With GGA-PBE, we obtain for neutral O at an interstitial site in PtTe2 (platinum ditelluride) (P-3m1, #164) (27 atoms per supercell) a density of states within about 0.4 eV of the Fermi energy of 0.347 states/eV per atom.
With LDA, we obtain for Cu at the Ni position in NiFeB2 (I-4m2, #119) (dopant: Cu, 10%) a density of states within about 0.4 eV of the Fermi energy of 0.569 states/eV per atom, a spin polarization ratio near the Fermi energy of -37.49 %, a cell spin magnetic moment of 7.363 μ_B and a largest local magnetic moment (spin contribution) of 0.967 μ_B.
Calculations on Ag at the Ir position in PdIr2 (I4/mmm, #139) (1-in-18 doping, with -0.8% equibiaxial strain parallel to (001)) with GGA-PBEsol yield a length of lattice vector a of 2.699 angstrom, a lattice parameter c of 11.70 angstrom, a mean dopant–neighbour distance over the 12 closest atoms of 2.727 angstrom and an atomic volume change ΔΩ/Ω0 of 0.442 %.
With PET-OMAD-S (machine-learned potential), we obtain for Sb at the Ge position in Sn2GeSTe2 (P3m1, #156) (on 1 of 4 sublattice sites) an energy of substitution of 0.2 eV.
With GGA-PBEsol, we obtain for a neutral native Si interstitial in Ge2Si5 (Imm2, #44) (28 atoms per supercell) a calculated E_LUMO − E_HOMO of 0.000 eV.
With TPSS, we obtain for Al2Ru(100) (I4/mmm, #139) (7.9-Å-thick slab) (remark: doubtful: it includes the strain energy of another functional's geometry) a surface energy of 2.7 J m-2.
With GGA-PBEsol, we obtain for the (010) surface of rammelsbergite (NiAs2) (Pnnm) (14.4 Å film) an avg. NN distance rNN of 2.312 angstrom, a film thickness t from the outermost nuclear positions of 13.06 angstrom and a shortest nearest-neighbor distance of 2.272 angstrom.
Calculations on a neutral vacancy on the N sublattice (next to 3 Si) in HfSi5N8 (I-4, #82) (pure-element reservoirs, 28-atom supercell) with MACE-MPA-0 (machine-learned potential) yield an energy of formation of 4.0 eV.
Calculations on Ni2KSe2(100) (I4/mmm, #139) (7.8-Å-thick slab) with BLYP yield a surface energy of 0.3 J m-2.
With r²SCAN, we obtain for Lu3YO6 (Cm, #8) a volume per atom of 13 Å³ per atom.
Calculations on ordered Zr0.25Ti0.75Si (Pm, #6) with GGA-PBE (remark: doubtful: the average over energy may be far from the value at the Fermi level itself, and can even change the other way) yield a density of states within about 0.4 eV of the Fermi energy of 0.408 states/eV per atom.
With GGA-PBEsol, we obtain for BiRh4ZrLi2 (R-3m, #166) an E_f of -0.5 eV atom⁻¹.
Calculations on ordered Ga0.75Al0.125In0.125N (Cm, #8) with r²SCAN yield a volume per atom of 12 Å³ per atom.
Calculations on a (010) film of ordered Ta0.25Nb0.75Ru (~12 Å thick, indexed on the ordered crystal's axes, outermost Nb replaced by W) with GGA-PBEsol yield an avg. NN distance rNN of 2.591 angstrom, a thickness excluding van der Waals radii of 10.89 angstrom and a shortest interatomic distance between a substituted site and the remainder of the film of 2.479 angstrom.
Calculations on Sn at the Si position in α-tungsten disilicide (on 1 of 18 sublattice sites) with GGA-PBE yield a density of states within about 0.4 eV of the Fermi energy of 0.139 states/eV per atom.
Calculations on Ga2Al3InN6 (Cm, #8) with GGA-PBE yield an avg. distance from Ga to its 4 NNs of 1.983 angstrom and an avg. distance from Al to its 4 NNs of 1.924 angstrom.
With PET-MAD-S 1.6 (machine-learned potential), we obtain for ordered Ba0.5Sr0.5F2(11-20) (R-3m, #166) (6.4-Å-thick slab) a surface energy of 0.6 J m-2.
With PET-MAD-S 1.6 (machine-learned potential), we obtain for ordered AlAs0.125P0.375Sb0.5 (I-4m2, #119) an isotropic aggregate VP of 5.470 km/s, a transverse elastic wave velocity in the polycrystal of 3.104 km/s and a θD from elastic constants of 351.1 K.
With r²SCAN, we obtain for Mg substituting for Ga in GaAl2As3 (P3m1) (1 in 4) a length of lattice vector a of 4.020 angstrom, a lattice parameter c of 9.916 angstrom, a mean dopant–neighbour distance over the 4 closest atoms of 2.560 angstrom and an atomic volume change ΔΩ/Ω0 of 1.295 %.
Calculations on a neutral vacancy on the H sublattice (11-fold site) in cotunnite-type calcium hydride (Pnma, #62) (24 atoms per supercell) with GGA-PBEsol (remark: doubtful) yield a cell spin magnetic moment of 1 μ_B and a largest local magnetic moment (spin contribution) of 0.048 μ_B.
Calculations on Cd4RbP3 (C2/m, #12) with GGA-PBEsol yield a calculated bandgap of 0.0 eV.
Calculations on Ga4In7AlAs12 (P1, #1) with GGA-PBE yield an E_f of -0.3 eV atom⁻¹.
With GGA-PBEsol, we obtain for NiPdSi4(11-20) (R-3m, #166) (3.9-Å-thick slab) a WF of 4.5 eV.
With LDA, we obtain for a neutral Sb vacancy in K2SbNbO6 (Pmm2) (40-atom cell) (remark: doubtful) a cell spin magnetic moment of 4.956 μ_B.